DFT results

r²SCAN gives triclinic InGa<sub>2</sub>AlO<sub>6</sub> (P-1, no. 2) a formation energy of -2.29 eV/atom.
r2SCAN+rVV10 predicts that monoclinic AgPS<sub>3</sub> (C2/m, no. 12) has a shear modulus of 11 GPa and a Young's modulus of 28 GPa.
r²SCAN gives orthorhombic zinc silicon nitride a density of 4.91 g/cm³ and a cohesive energy of 4.90 eV/atom.
r²SCAN gives tetragonal ZrMoN<sub>2</sub> (P4/mmm, no. 123) a formation energy of -1.06 eV/atom.
r²SCAN predicts that orthorhombic Ta<sub>4</sub>NbRe<sub>3</sub> (Pmmm, no. 47) has a volume of 16.6 Å³/atom.
r²SCAN predicts that the (11-1) surface of Mg2Si5N8 (Cc) (remark: may be polar) has a surface energy of 2.40 J/m2.
r2SCAN+U predicts that monoclinic Fe<sub>2</sub>O(SO<sub>4</sub>)<sub>2</sub> (C2/m, no. 12) has a bulk modulus of 57 GPa.
the relaxation of a second structure type (r2SCAN) gives ZrIrBi (F-43m) a calculated functional's gap in the PbFCl-type form of 0.00 eV.